A sheet of Pb2Sn2Se3S was studied in PET-MAD-S 1.6 (machine-learned potential), where its average in-plane Young's modulus of the sheet equals 43.26 N/m.
A nanosheet of Hf2 S5 Se1 Zr1 was studied in DFT-r2SCAN, where its average in-plane Young's modulus of the sheet equals 80.46 N/m.
A sheet of AlBN2 was studied in PBE+D3(BJ), where its average in-plane Young's modulus of the sheet equals 149.9 N/m.
Within Stillinger-Weber (force field), a nanosheet of Mo1 S3 Te3 W2 is found to have an average in-plane Young's modulus of the sheet of 86.77 N/m.
A nanosheet of Ga2 Se1 Te1 was studied in PET-OMAD-S+D3(BJ) (machine-learned potential), where its average in-plane Young's modulus of the sheet equals 62.68 N/m.
Within SevenNet-l3i5 (machine-learned potential), a nanosheet of Al2 B1 N3 is found to have an average in-plane Young's modulus of the sheet of 151.0 N/m.
Within MACE-MPA-0 (machine-learned potential), a nanosheet of F1 I1 Sr1 is found to have an average in-plane Young's modulus of the sheet of 43.46 N/m.
Within PET-OMat-S+D3(BJ) (machine-learned potential), a nanosheet of Al3 Ga1 In2 Te6 is found to have an average in-plane Young's modulus of the sheet of 49.35 N/m.
Within PET-OMAD-S (machine-learned potential), a nanosheet of C3 Si5 is found to have an average in-plane Young's modulus of the sheet of 124.8 N/m.
A nanosheet of B1 P1 was studied in DFT-PBE, where its average in-plane Young's modulus of the sheet equals 136.6 N/m.
A nanosheet of Al1 Ga1 Te2 was studied in DFT-PBE, where its average in-plane Young's modulus of the sheet equals 54.72 N/m.
A nanosheet of Hf2 S3 Se1 was studied in PET-OMat-S (machine-learned potential), where its average in-plane Young's modulus of the sheet equals 70.55 N/m.
Within DFT-PBE, a nanosheet of C1 Si7 is found to have an average in-plane Young's modulus of the sheet of 84.70 N/m.
Within DFT-PBEsol, a sheet of Hf3Se2S4 is found to have an average in-plane Young's modulus of the sheet of 77.15 N/m.
Within DFT-r2SCAN, a nanosheet of Ga1 In1 Te2 is found to have an average in-plane Young's modulus of the sheet of 52.47 N/m and a mixing enthalpy ΔH_mix with respect to InTe and GaTe in the same 2D structure of 13.16 meV per atom.
A nanosheet of Mo2 S1 Se1 Te2 was studied in r²SCAN+rVV10, where its average in-plane Young's modulus of the sheet equals 103.5 N/m.
Within PET-OMat-S+D3(BJ) (machine-learned potential), a sheet of AlBP2 is found to have an average in-plane Young's modulus of the sheet of 80.30 N/m.
A sheet of Mo3Se2S4 was studied in PET-MAD-S 1.6 (machine-learned potential), where its average in-plane Young's modulus of the sheet equals 114.6 N/m.
Within PET-OMAD-S (machine-learned potential), a nanosheet of Ga6 S3 Se1 Te2 is found to have an average in-plane Young's modulus of the sheet of 63.67 N/m.
Within DFT-r2SCAN, a nanosheet of Ga3 In1 Te4 is found to have an average in-plane Young's modulus of the sheet of 56.94 N/m and a mixing enthalpy ΔH_mix with respect to InTe and GaTe in the same 2D structure of 14.51 meV per atom.
Within PET-OMat-S (machine-learned potential), a nanosheet of Al1 Ga5 S3 Se3 is found to have an average in-plane Young's modulus of the sheet of 68.45 N/m.
Within Stillinger-Weber (force field), a nanosheet of S1 Te1 W1 is found to have an average in-plane Young's modulus of the sheet of 93.42 N/m.
A nanosheet of Nb1 S4 Ta1 was studied in DFT-PBEsol, where its average in-plane Young's modulus of the sheet equals 101.4 N/m.
Within DFT-PBEsol, a nanosheet of Ga5 In1 S1 Se3 Te2 is found to have an average in-plane Young's modulus of the sheet of 62.79 N/m.